Computed values

We ran PBE0-D3(BJ)/SMD//B3LYP-D4 on the aqueous cleavage of the Si-N bond of Si(OH)3-N(SiH3)2 (a cluster model of silicon nitride) by NH2O⁻ (3 further explicit waters, etchant at 1 mol/L, associative path) (remark: this method missed its lab check) and found that its free energy of the pre-reaction complex with respect to the isolated reactants at 25 °C is -32.2 kJ/mol, its Gibbs free energy of the first transition state (Si-O bond formation) relative to the separated reactants at 25 °C is 20.4 kJ/mol, its Gibbs free energy of the intermediate (adduct) relative to the separated reactants at 25 °C is -1.9 kJ/mol, its free energy of the second transition state (Si–N bond breaking) relative to the isolated reactants at 25 °C is 46.7 kJ/mol and its Gibbs free energy change from the separated reactants to the product complex at 25 °C is -35.4 kJ/mol. When the aqueous cleavage of the Si-Sn bond of Si(OH)3-SnH3 (a cluster model of SiGeSn) by OH⁻ (3 further explicit waters, etchant at 1 mol/L, associative path) is calculated with ωB97M-V/C-PCM//B3LYP-D4 (remark: this method missed its lab check), the free energy of the pre-reaction complex with respect to the isolated reactants at 25 °C is -20.3 kJ/mol, the G_rel of the Si–O bond-forming, H-transfer transition state TS1 (25 °C, zero at separated reactants) is 25.7 kJ/mol, the Gibbs free energy of the first intermediate (adduct) relative to the separated reactants at 25 °C is 1.0 kJ/mol, the free energy of the second transition state (Si–Sn bond breaking) relative to the isolated reactants at 25 °C is 12.2 kJ/mol, the ΔG of the second intermediate vs. separated reactants (bond broken, new group bound to the center, 25 °C) is -94.2 kJ/mol and the relative Gibbs energy of the third transition state (hydrogen transfer, 25 °C, separated reactants = 0) is -43.7 kJ/mol. When Si–N bond cleavage by HF together with H3O⁺ in the silicon nitride cluster model Si(OH)3-NHSi(OH)3 in aqueous solution (3 more waters included explicitly, 1 mol dm⁻³ etchant with its components already associated, proceeds associatively) is calculated with PBE0-D3(BJ)/SMD//B3LYP-D4 (remark: this method missed its lab check), the free energy of the pre-reaction complex with respect to the isolated reactants at 25 °C is 16.2 kJ/mol, the Gibbs free energy of the intermediate (adduct) relative to the separated reactants at 25 °C is -27.4 kJ/mol, the free energy of the second transition state (Si–N bond breaking) relative to the isolated reactants at 25 °C is -3.3 kJ/mol and the Gibbs free energy change from the separated reactants to the product complex at 25 °C is -73.8 kJ/mol. When the aqueous cleavage of the Si-O bond of Si(OCH3)2(CH2OC(O)(C(CH3)(=CH2)))-OCH3 by OH⁻ (3 additional explicit water molecules, 1 M etchant, associative mechanism) is calculated with LC-ωPBE-D3(BJ)/SMD//B3LYP-D4 (remark: this method missed its lab check), the free energy of the pre-reaction complex with respect to the isolated reactants at 25 °C is 35.4 kJ/mol, the Gibbs free energy of the first transition state (Si-O bond formation) relative to the separated reactants at 25 °C is 63.1 kJ/mol, the Gibbs free energy of the intermediate (adduct) relative to the separated reactants at 25 °C is 14.0 kJ/mol, the ΔG(separated reactants → TS2) for Si–O bond cleavage with 2 transfers of H at 25 °C is 45.5 kJ/mol and the Gibbs free energy change from the separated reactants to the product complex at 25 °C is -16.3 kJ/mol. When the SiF3-NH2 + H3O⁺ acid hydrolysis reaction in water (Si–N cleavage, silicon nitride cluster model) (3 additional explicit water molecules, 1 M etchant, associative mechanism) is calculated with DLPNO-CCSD(T)/CBS//B3LYP-D4 plus ωB97M-V/SMD solvation (remark: this method missed its lab check; probably too high, as the hydronium must stay beside the bond), the free energy of the pre-reaction complex with respect to the isolated reactants at 25 °C is 40.3 kJ/mol, the G_rel of the Si–O bond-forming, H-transfer transition state TS1 (25 °C, zero at separated reactants) is 61.8 kJ/mol, the Gibbs free energy of the first intermediate (adduct) relative to the separated reactants at 25 °C is 43.8 kJ/mol, the Gibbs free energy of the second intermediate (adduct) relative to the separated reactants at 25 °C is -12.7 kJ/mol, the Gibbs free energy of the third intermediate (adduct) relative to the separated reactants at 25 °C is -23.5 kJ/mol and the Gibbs energy of the fourth transition state relative to the separated reactants (Si-N breaks and 3 H transfers, 25 °C) is 22.5 kJ/mol. We ran ωB97M-V/SMD//B3LYP-D4 on the oxidative attack of aqueous HO2⁻ on the Ge–Si bond of the GeH3–SiH3 cluster model of SiGe (stepwise oxidative pathway, 1 M etchant, 3 added explicit waters) (remark: this method missed its lab check) and found that its free energy of the pre-reaction complex with respect to the isolated reactants at 25 °C is 28.4 kJ/mol, its Gibbs free energy of the first transition state (Si-O bond formation) relative to the separated reactants at 25 °C is 30.8 kJ/mol, its ΔG (separated reactants → intermediate, bond uncleaved, T = 25 °C) is 16.8 kJ/mol, its Gibbs energy of the second transition state relative to the separated reactants (Ge-O forms, Ge-Si breaks, O-O breaks and H transfer, 25 °C) is 47.2 kJ/mol and its Gibbs free energy change from the separated reactants to the product complex at 25 °C is -423.0 kJ/mol. We ran DLPNO-CCSD(T)/CBS//B3LYP-D4 plus ωB97M-V/SMD solvation on the aqueous cleavage of the Mo-O bond of MoO2(OH)-OMoO2OH (a cluster model of MoO3) by HF (3 further explicit waters, etchant at 1 mol/L, a path on which the metal first binds the new group) (remark: this method missed its lab check; includes the metal's uptake of water; the metal may hold too few waters; forms with a further bridge, which can be much lower, were left out) and found that its free energy of the pre-reaction complex with respect to the isolated reactants at 25 °C is 32.6 kJ/mol, its G_rel of the Mo–F bond-forming, H-transfer transition state TS1 (25 °C, zero at separated reactants) is 32.3 kJ/mol, its ΔG of the intermediate vs. separated reactants (bond intact, new ligand other than H2O on the metal, 25 °C) is -27.3 kJ/mol, its free energy of the second transition state (Mo–O bond breaking) relative to the isolated reactants at 25 °C is 60.3 kJ/mol and its Gibbs free energy change from the separated reactants to the product complex at 25 °C is 45.3 kJ/mol. When the wet-etch step in which aqueous F⁻ breaks the Si-C bond of the SiC or SiCO model cluster Si(CH2SiH3)2F-CH2SiH3 (3 additional explicit water molecules, 1 M etchant, associative mechanism) is calculated with LC-ωPBE-D3(BJ)/SMD//B3LYP-D4 (remark: this method missed its lab check), the free energy of the pre-reaction complex with respect to the isolated reactants at 25 °C is 34.9 kJ/mol, the Gibbs free energy of the first transition state (Si-F bond formation) relative to the separated reactants at 25 °C is 46.1 kJ/mol, the Gibbs free energy of the intermediate (adduct) relative to the separated reactants at 25 °C is 46.5 kJ/mol, the Gibbs free energy of TS2 (Si–C bond cleavage with 2 H transfers) relative to the separated reactants at 25 °C is 178.8 kJ/mol and the Gibbs free energy change from the separated reactants to the product complex at 25 °C is -37.5 kJ/mol.